Calculated properties

formula, space group, case, functional, result
Rb₇TlGe₇SiTe₁₂, R3, -, r2SCAN+rVV10, formation energy -0.49 eV per atom
Lu₂Cr₇N₉, C2/m, -, HSE06 hybrid DFT, Young's modulus in HSE06 445 GPa; shear modulus 185.9 GPa; bulk modulus in HSE06 243 GPa
LiFe₂Mo₃N₆, Cmcm, (012) surface, DFT (PBEsol), work function 4.21 eV
NiScGa2S5, R3m, -, "PBEsol+DMFT at 600 K with a fixed double counting, paramagnetic", "mass enhancement by DMFT 4.17; electronic heat capacity coefficient γ by DMFT, per formula unit 18.3 mJ/(mol K²); paramagnet's largest lasting local moment along one axis by DMFT 0.70 μB"
K₁₅Zr₈ClO₂₄, P1, start: r²SCAN, derived from DFT (r2SCAN), band gap of the r2SCAN run from which G0W0 starts 2.74 eV
Hf2Si, Pnma, (001) surface, r2SCAN meta-GGA, work function 4.15 eV
Cu₃MnO₄, Cc, -, r2SCAN+U, net moment per magnetic atom with spins free to turn 0.00 μB
GaNbWO₆, P4₂nm, -, r2SCAN meta-GGA, magnetic moment 0.00 μB per atom
Fe₃TeI₄, Pc, -, r2SCAN+U+rVV10, magnetic moment 0.00 μB per atom
MnFe₃B₂, Amm2, -, r2SCAN meta-GGA, largest atomic moment 2.73 μB; magnetisation 1.93 T; size of the spin polarisation at Fermi level 5 %; lead of parallel spins over the best other order 41 meV per magnetic atom
ScNi₄Be₈, I4/mmm, -, "a learned potential, on a structure that the potential relaxed and DFT didn't", "volume by a learned potential, on a structure that it relaxed and DFT didn't 10.05 Å³ per atom; formation energy by a learned potential, on a structure that it relaxed and DFT didn't -0.243 eV per atom; energy above rivals by a learned potential, on a structure that it relaxed and DFT didn't 129 meV per atom"
Ta₃Fe₆GaSn₂, Immm, -, r2SCAN meta-GGA, formation energy -0.06 eV per atom
V₇Mn₈Ge, Pm3̄m, -, r2SCAN meta-GGA, density 6.72 g/cm³; energy above competing phases 3 meV/atom; cohesive energy 4.14 eV/atom; states at Fermi level 0.46 per eV per atom
Sc₆MnNi, Pmc2₁, -, r2SCAN meta-GGA, magnetic moment 0.00 μB per atom
Sc₃HfIrPt₃BiSb₃, R3m, -, DFT (PBEsol), density 10.87 g/cm³; energy above competing phases 22 meV/atom
InAlSi₂S₆, R3, -, r2SCAN meta-GGA, magnetic moment 0.00 μB per atom
ZnAl₂SiO₆, P2₁/c, -, r2SCAN meta-GGA, formation energy -2.86 eV per atom
Ba₄TiIr₂O₁₂, P6₃mc, -, r2SCAN meta-GGA, density 7.01 g/cm³; energy above competing phases 38 meV/atom; cohesive energy 5.49 eV/atom
Cs₃NaFe₁₂O₂₀, Fm3̄, -, r2SCAN+U, "gain of a non-collinear order over the lowest collinear one 9.1 meV per magnetic atom; gain of a non-collinear order with the crystal held 10.9 meV per magnetic atom; gain of a non-coplanar order over the lowest flat or collinear one 2.8 meV per magnetic atom; gain of the lowest order found, collinear or not, over the try's own 9.8 meV per magnetic atom; angle between the nearest spins that lie on no one line 144 °; net moment per magnetic atom with spins free to turn 0.00 μB"
Rh₂Sb₂Se₅, Cm, treated as non-magnetic, r2SCAN+rVV10, density 6.41 g/cm³; cohesive energy 3.67 eV/atom; states at Fermi level 0.33 per eV per atom
Mo₃In, Pm3̄n, -, r2SCAN meta-GGA, magnetic moment 0.00 μB per atom
Ag22Cd14Zn8S9, P-4m2, -, r2SCAN+rVV10, volume 18.9 Å³ per atom
Fe₂CoGe, F4̄3m, (110) surface, r2SCAN meta-GGA, surface energy 1.85 J/m²
VCu₂Au, P4/mmm, -, r2SCAN meta-GGA, formation energy 0.08 eV per atom